Compound	System	Functional	Remark	Result
monoclinic HfO2	Li incorporated on the Hf sublattice, charge -1, C1 symmetry, atom: the defect's Li, with 5 O as neighbours	r²SCAN	-	largest eigenvalue of the on-site force-constant matrix (all other atoms held fixed) 4.40 eV/Å²; self-force constant along the middle principal axis with the rest of the lattice frozen 2.74 eV/Å²; lowest eigenvalue of the single-atom Hessian (all other atoms frozen) 1.71 eV/Å²
C-site vacancy in the interface region of SiO2 on a 4H-SiC(1-100) substrate	0.2 Å into the 4H-SiC from interface 1, at a site bonded to 1 O + 3 Si, Fermi level at the VBM of 4H-SiC, against graphite	r²SCAN	one site in one model; the defect moves or rebonds away from this site; not checked against measurements	formation energy for a defect charge of +2 -2.52 eV
reaction of PtCl2(CO)2 with CH3CH2OH to form Pt(CH3CH2O)Cl(CO)2 and HCl in the gas phase	-	transition-state theory with Eckart tunneling on PBE0-D3(BJ)//ωB97X-D3(BJ)	the same calculation in ωB97M-V missed its lab check on rates	base-10 logarithm of the limiting high-pressure rate constant k∞ in cm³ molecule⁻¹ s⁻¹ at 100 °C -28.3; base-10 logarithm of the limiting high-pressure rate constant k∞ in cm³ molecule⁻¹ s⁻¹ at 200 °C -25.5; base-10 logarithm of the limiting high-pressure rate constant k∞ in cm³ molecule⁻¹ s⁻¹ at 300 °C -23.7; base-10 logarithm of the limiting high-pressure rate constant k∞ in cm³ molecule⁻¹ s⁻¹ at 400 °C -22.4
zircon-type ZrSiO4	P incorporated on the Si sublattice, -2 charge state, S = 1/2, symmetry close to C1	PBEsol on HSE06 geometries	this charge is never the stable one	net spin magnetization summed over all O sites 0.37 electrons; net spin magnetization summed over all P sites 0.42 electrons; net spin magnetization summed over all Si sites 0.04 electrons; net spin magnetization summed over all Zr sites 0.17 electrons